DFT results

| Compound | Symmetry | System | Method | Remark | Result |
|---|---|---|---|---|---|
| bare Ir(111) | - | band of the C-H stretch of CH3 bonded to N (the higher in wavenumber of 2 such; 4 modes per cell) at the reacting site after the step Hf(NMe2)4 → Hf(NMe2)3* + NMe2*, 1.0 nm² cell | PBEsol | such values missed their lab check in r2SCAN+rVV10; the product may have lower forms | harmonic band position averaged over modes with intensities as weights 2910 cm⁻¹ |
| the reaction SiF3* → SiF2* + F* on Rh(100) | - | - | RPBE//rev-vdW-DF2 | - | activation energy from the adsorbed reactant 1.29 eV |
| cubic ZrN | Fm-3m | vanadium at an interstitial site | RPBE on r²SCAN geometries | not checked against measurements | dissolution energy of V, referenced to bulk V 7.50 eV |
| the reaction MoO(OH)Br2* → MoO2Br2* + H* on Mo/Si-terminated tetragonal MoSi2(110) | - | - | r²SCAN+rVV10//rev-vdW-DF2 | the same calculation in rev-vdW-DF2 missed its lab check | activation energy from the adsorbed reactant 1.02 eV |
| bare Mo(110) | - | C atom (bonded to 3 H and N) of intact adsorbed MeNH2, coverage 0.89 per nm² | PBEsol ΔSCF on r²SCAN+rVV10 geometries | its lab check passed, but had no case like this | C 1s core-level binding energy relative to EF (calibrated against one experimental peak) 285.84 eV |
| bare (111)-oriented silver surface | - | Cl atom (in Cl4Mo; bonded to Mo, and to Ag of the surface; one of 3 alike) of the adsorbed product of the step MoCl5 → MoCl4* + Cl*, 0.87 nm⁻² coverage | r²SCAN ΔSCF on r²SCAN+rVV10 geometries | not checked against measurements; may be in another magnetic state; the product may have lower forms | Cl 2p3/2 BE shift, initial-state part (adsorbate-free surface WF added, reference: Cl bonded to H in gas-phase HCl) -0.32 eV |
| Si | - | aluminum-oxygen pair (Al(Si)–O(i)), total spin moment of 1 μB in the 0 charge state and 0 μB in the -1 charge state | HSE06 | one charge is never the lowest (negative U) | configuration coordinate displacement ΔQ for the 0/-1 transition 1.74 amu^½ Å; largest atomic displacement between the 0 and -1 charge states 0.23 Å |
| h-BN | - | nitrogen antisite on the boron site (N(B)), q=+1, S=1/2, approx. D3h (-6m2), expt. lattice | PBEsol on HSE06 geometries | - | total spin-up minus spin-down population of the B atoms 0.13 electrons; total spin-up minus spin-down population of the N atoms 0.87 electrons |